Computed values

PBE run on LuMnC (space group P4₂/mmc) finished: largest atomic magnetic moment = 2.04 μB, magnetization = 0.00 T, absolute spin polarisation at the Fermi level = 0.0 %, FM stabilisation energy against the most favourable competing order = -110 meV per magnetic atom
r2SCAN run on SrCrHO2 (space group P4/mmm) finished: largest atomic magnetic moment = 2.12 μB, magnetization = 0.00 T, FM stabilisation energy against the most favourable competing order = -186 meV per magnetic atom
r2SCAN run on Mn6Zn2N (space group I4/mmm) (remark: the magnetic order is undecided) finished: largest atomic magnetic moment = 3.34 μB, magnetization = 0.71 T, absolute spin polarisation at the Fermi level = 12 %, FM stabilisation energy against the most favourable competing order = -109 meV per magnetic atom
r2SCAN+U run on FeCrVO7 (space group Cc) finished: largest atomic magnetic moment = 3.94 μB, magnetization = 0.00 T, FM stabilisation energy against the most favourable competing order = -4 meV per magnetic atom
r2SCAN+U run on MnOsO₄ (space group C2/m) finished: largest atomic magnetic moment = 3.28 μB, magnetization = 0.00 T, FM stabilisation energy against the most favourable competing order = -34.8 meV per magnetic atom
r2SCAN+rVV10 run on Li2TcI6 (space group P-31m) finished: largest atomic magnetic moment = 2.33 μB, magnetization = 0.00 T, FM stabilisation energy against the most favourable competing order = -16 meV per magnetic atom
r2SCAN+U run on CoF₃ (space group I4/m) finished: largest atomic magnetic moment = 3.10 μB, magnetization = 0.00 T, FM stabilisation energy against the most favourable competing order = -164.3 meV per magnetic atom [experiment: CoF3 (rhombohedral VF3 type, R-3c): ordered moment 4.4 μB (for Co, neutron diffraction)]
r2SCAN+U+rVV10 run on Li₄MnCl₅ (space group P4/nmm) finished: largest atomic magnetic moment = 4.71 μB, magnetization = 0.00 T, absolute spin polarisation at the Fermi level = 0.0 %, FM stabilisation energy against the most favourable competing order = -105 meV per magnetic atom